Task: estimate the CAM-B3LYP result for Ge1 O8 Sb2 Sr1 [C2/m, no. 12].
Answer: Debye characteristic temperature from elastic data 364.8 K

Task: estimate the DFT (r2SCAN) result for SnSO [P21212].
Answer: density of states N(E) averaged over approximately E_F ± 0.4 eV 0.064 states/eV per atom

Q: What does TASK give for Cd1 Hg1 Mn2 Te4 [P3m1, no. 156] (on the lattice of CdHgZn2Te4)?
A: The net magnetization is 1.25 Bohr magnetons per atom.

Task: estimate the DFT-PBEsol result for full-Heusler MnRh2Ti (on the lattice of MnRh2Ga) (remark: doubtful).
Answer: mean magnitude of the group velocity on the Fermi surface 3.723 10⁵ m/s

Q: What does LDA+U give for Hf1 La2 Mg1 O6 [R-3, no. 148] (remark: without LO-TO splitting)?
A: The highest Γ-point phonon frequency is 729 1/cm.

Q: What does BEEF-vdW give for S2 Ta1 Te2 W1 [P3m1, no. 156]?
A: The density of states N(E) averaged over approximately E_F ± 0.2 eV is 0.564 states/eV per atom.

Q: What does vdW-DF give for rutile MoO2 [P42/mnm, no. 136] (+1.2% shear strain between [110] and [001]) (remark: doubtful: the run may have ended in a false, metastable or unconverged electronic or spin state)?
A: The net magnetization is 0.00 Bohr magnetons per atom.

Task: estimate the hybrid DFT (HSE06) result for Ag1 Br3 I2 Tl4 [C2/m, no. 12] (on the lattice of Tl4InBr3I2).
Answer: calculated smallest direct gap 3.371 eV

Q: What does MS2 give for Al1 Cu1 Y1 Zn1 [R3m, no. 160]?
A: The density of states N(E) averaged over approximately E_F ± 0.2 eV is 0.544 states/eV per atom and the mean magnitude of the group velocity on the Fermi surface is 5.041 10⁵ m/s.

Task: estimate the HSE06+D3(BJ) result for HfSnS4 [P-3m1] (+1.5% biaxial strain in the (0001) plane).
Answer: calculated electronic band gap 1.88 eV

Q: What does DFT (r2SCAN) give for B1 C1 Mo2 [Amm2, no. 38]?
A: The density of states N(E) averaged over approximately E_F ± 0.2 eV is 0.469 states/eV per atom and the mean magnitude of the group velocity on the Fermi surface is 6.176 10⁵ m/s.

Task: estimate the DFT (r2SCAN) result for Ge1 O8 Si2 Ti1 [Immm, no. 71] (+0.8% biaxial strain in the (001) plane).
Answer: calculated smallest direct gap 2.133 eV

Q: What does DFT (r2SCAN) give for Al4 Ga1 N5 [Immm, no. 71] (-3.6% biaxial strain in the (001) plane)?
A: The cell length a is 2.778 Å, the b-axis length is 3.929 Å, the unit cell dimension c is 14.61 Å, the crystallographic density D_x is 5.157 g/cc, the nearest-neighbor distance averaged over all atoms is 1.965 Å and the shortest center-to-vertex distance in the Ga coordination polyhedron is 1.965 Å.

Task: estimate the r²SCANh+SOC result for rock-salt PbSe [Fm-3m, no. 225] (at 6 GPa) (remark: doubtful: the gap is so narrow that the bands may be crossed or inverted).
Answer: calculated smallest direct gap 0.144 eV
In experiments on PbSe (rocksalt, Fm-3m) at ambient pressure, the smallest direct gap is 0.29 eV (300 K).

Task: estimate the DFT (LDA) result for Ca1 Pd3 Si6 Sr2 [C2/m, no. 12].
Answer: atomic volume 19.3 Å³ per atom

Task: estimate the DFT-PBEsol result for Hf1 O3 Sr1 [Cmcm, no. 63] (+2% biaxial strain in the (001) plane, other dimensions held).
Answer: minimum optical phonon frequency ω_min at the Γ point (imaginary modes negative) -74.39 1/cm, ε_∞ (isotropic average) 4.470 and n_avg (long-wavelength limit, mean over directions) 2.114

Q: What does DFT (LDA) give for Nb1 Re2 Zr1 [P4/mmm, no. 123]?
A: The density of states N(E) averaged over approximately E_F ± 0.2 eV is 0.585 states/eV per atom and the mean magnitude of the group velocity on the Fermi surface is 5.594 10⁵ m/s.

Q: What does DFT (LDA) give for Cu1 Ir1 Ni1 [I4mm, no. 107] (on the lattice of CoNiCu)?
A: The density of states N(E) averaged over approximately E_F ± 0.2 eV is 1.099 states/eV per atom and the mean magnitude of the group velocity on the Fermi surface is 2.988 10⁵ m/s.

Task: estimate the PBE0 result for Hg3 Pb3 Se1 Te5 [Pmm2, no. 25].
Answer: calculated smallest direct gap 1.624 eV

Q: What does HSE06+D3(BJ) give for Bi2Te3 [R3m]?
A: The calculated smallest direct gap is 0.703 eV.
As measured, Bi2Te3 (R-3m) has a smallest direct gap of 0.18 eV.

Q: What does DFT-PBEsol give for Fe2GeS4 [I-42m]?
A: The crystallographic density D_x is 3.926 g/cc, the nearest-neighbor distance averaged over all atoms is 2.205 Å, the cell length a is 5.073 Å, the unit cell dimension c is 10.28 Å and the ⟨d⟩ from the Fe site to its 4 NNs is 2.191 Å.

Q: What does HISS give for Ag1 Hf1 Li1 Zr1 [P4mm, no. 99]?
A: The calculated electronic band gap is 0.00 eV.

Task: estimate the PBEsol on HSE06 bands with spin–orbit coupling result for tetragonal GeO2 (+1% uniaxial strain along [001]).
Answer: direction-averaged μ_e at 300 K 460.6 cm²/(V s), μ_n (∥ stress, 300 K) 570.4 cm²/(V s) and average electron mobility perpendicular to the stress at 300 K 405.6 cm²/(V s)

Q: What does PET-MAD-S 1.6 (machine-learned potential) give for Hg1 Se2 Te1 Zn2 [Cm, no. 8] (remark: without LO-TO splitting)?
A: The highest Γ-point phonon frequency is 211 1/cm.